{"compound": "Ca2CeIn9", "space_group": "I4/mmm", "method": "SevenNet-l3i5 (machine-learned potential)", "arithmetic mean of the Voigt and Reuss shear moduli [GPa]": 12.58, "E_VRH [GPa]": 33.93, "elastic stiffness c11 [GPa]": 56.96, "elastic stiffness c12 [GPa]": 24.62, "elastic stiffness c13 [GPa]": 31.12, "elastic stiffness c33 [GPa]": 49.20}
{"compound": "Ga2TeSe", "space_group": "No. 164", "system": "P-3m1-type order, 17% pairs of dissimilar atoms", "method": "MACE-MPA-0+D3(BJ) (machine-learned potential)", "arithmetic mean of the Voigt and Reuss shear moduli [GPa]": 19.06, "E_VRH [GPa]": 47.94, "largest normal-mode wavenumber at the simulation cell's Brillouin-zone center [1/cm]": 271.1, "energy difference ΔE with respect to the P63mc ordered configuration [meV atom⁻¹]": -0.489, "Hill-averaged Poisson ratio": 0.258}
{"compound": "Y3SiN", "space_group": "No. 221", "method": "SevenNet-l3i5 (machine-learned potential)", "arithmetic mean of the Voigt and Reuss shear moduli [GPa]": 40.80, "E_VRH [GPa]": 103.0, "elastic stiffness c11 [GPa]": 139.6, "elastic stiffness c12 [GPa]": 38.16, "elastic stiffness c44 [GPa]": 35.26, "Hill-averaged Poisson ratio": 0.262}
{"compound": "ZnIn4P4Te", "space_group": "No. 160", "method": "SevenNet-0 (machine-learned potential)", "arithmetic mean of the Voigt and Reuss shear moduli [GPa]": 24.87, "E_VRH [GPa]": 64.53, "elastic stiffness c11 [GPa]": 92.02, "elastic stiffness c12 [GPa]": 37.09, "elastic stiffness c13 [GPa]": 32.51, "elastic stiffness c33 [GPa]": 90.04}
{"compound": "BaCaV2O7", "space_group": "No. 5", "method": "r²SCAN", "arithmetic mean of the Voigt and Reuss shear moduli [GPa]": 23.88, "E_VRH [GPa]": 63.91, "Hill-averaged Poisson ratio": 0.338, "speed of sound (longitudinal, polycrystalline) [km s⁻¹]": 5.184, "polycrystalline shear wave velocity [km s⁻¹]": 2.562}
{"compound": "SrCaInN", "space_group": "No. 63", "method": "SevenNet-l3i5 (machine-learned potential)", "arithmetic mean of the Voigt and Reuss shear moduli [GPa]": 21.35, "E_VRH [GPa]": 53.94, "Hill-averaged Poisson ratio": 0.264, "speed of sound (longitudinal, polycrystalline) [km s⁻¹]": 3.888, "polycrystalline shear wave velocity [km s⁻¹]": 2.204, "Debye temperature derived from elastic moduli [K]": 252.1}
{"compound": "CdGeI4", "space_group": "No. 12", "method": "rev-vdW-DF2", "arithmetic mean of the Voigt and Reuss shear moduli [GPa]": 8.60, "E_VRH [GPa]": 22.07, "Hill-averaged Poisson ratio": 0.283}
{"compound": "Fe5Pb", "space_group": "Cmmm", "method": "PET-OMat-S (machine-learned potential)", "arithmetic mean of the Voigt and Reuss shear moduli [GPa]": 51.19, "E_VRH [GPa]": 133.0, "Hill-averaged Poisson ratio": 0.299, "speed of sound (longitudinal, polycrystalline) [km s⁻¹]": 4.275, "polycrystalline shear wave velocity [km s⁻¹]": 2.288, "Debye temperature derived from elastic moduli [K]": 317.5}